DFT results

When dhcp Pd (space group P63/mmc) is calculated with HSE12s, the calculated energy gap is 0.00 eV. Experimentally, Pd (phase not stated) has a band gap of 0 eV (a metal, no gap).